First-principles data

ZrTi2Sn2S10, point defect As_S (next to 3 Ti) in a sheet, 1 of 30 replaced
functional: r2SCAN+rVV10
calculated largest spacing between adjacent energy levels near the Fermi level: 0.463 eV
calculated energy of the lowest unoccupied state relative to the highest occupied state: 0.000 eV

stannite copper zinc tin sulphide, point defect Cr_Zn, 1 of 5 replaced
functional: CAM-B3LYP
calculated largest spacing between adjacent energy levels near the Fermi level: 3.728 eV
calculated energy of the lowest unoccupied state relative to the highest occupied state: 3.728 eV
total spin moment m_s of the cell: 4 μB
maximum local spin moment: 3.460 μB

La5AlSe8 (space group I-4), point defect V_Se⁰ (site 2 of 2), calculated in a cell of 28 atoms
functional: r2SCAN
calculated largest spacing between adjacent energy levels near the Fermi level: 0.600 eV
calculated energy of the lowest unoccupied state relative to the highest occupied state: 0.000 eV

NaY2AgSe4 (space group P2/m)
functional: r2SCAN
calculated largest spacing between adjacent energy levels near the Fermi level: 1.972 eV
calculated energy of the lowest unoccupied state relative to the highest occupied state: 1.972 eV

germanium(IV) selenide (space group I-42d)
functional: TPSSh
calculated largest spacing between adjacent energy levels near the Fermi level: 2.436 eV
calculated energy of the lowest unoccupied state relative to the highest occupied state: 2.436 eV
observed: GeSe2 (amorphous): optical gap 2.2 eV (optical absorption)

CdSiP2 (space group I-42d)
functional: r2SCAN+D3(BJ)-ATM+SOC
calculated largest spacing between adjacent energy levels near the Fermi level: 1.604 eV
calculated energy of the lowest unoccupied state relative to the highest occupied state: 1.604 eV
observed: band gap 2.2 eV

Na5H4F (space group R-3m)
functional: HSE06
calculated largest spacing between adjacent energy levels near the Fermi level: 4.772 eV
calculated energy of the lowest unoccupied state relative to the highest occupied state: 4.772 eV

Al8N7P (space group Cm), point defect Se_N (site 1 of 7), 1 of 14 replaced
functional: HSE06
calculated largest spacing between adjacent energy levels near the Fermi level: 0.424 eV
calculated energy of the lowest unoccupied state relative to the highest occupied state: 0.000 eV